Formula  Space group  Case  Method  Result
Gd-Zn compound GdZn₂  Imma  -  PBE  incompressibility 60 GPa
TaNbC2  Fd-3m  -  r²SCAN  volume 11 Å^3/atom
UO₃H₃Cl  R3m  -  r2SCAN+rVV10  ΔEf -1.9 eV per atom
BaSnWO6  P6322  -  r²SCAN  net magnetization 0.0 Bohr magnetons per atom
CsTc₃Te₆ (cesium technetium telluride)  P1̄  -  r2SCAN+rVV10  net magnetization 0.0 Bohr magnetons per atom
PdReCl₆ (palladium rhenium chloride)  P3̄1c  -  r2SCAN+rVV10  crystallographic density Dx 4.40 g/cc; E_compound − E_competing phases -3 meV per atom; cohesive energy of the solid 3.37 eV per atom
HfZrS2  P-6m2  no spin  r²SCAN  incompressibility 153 GPa
Y-Fe-Ir compound Y₅Fe₁₀Ir₃  C2/m  -  PBE  crystallographic density Dx 9.00 g/cc; E_compound − E_competing phases 40 meV per atom; cohesive energy of the solid 5.42 eV per atom; total density of states (TDOS) at EF 0.87 per eV per atom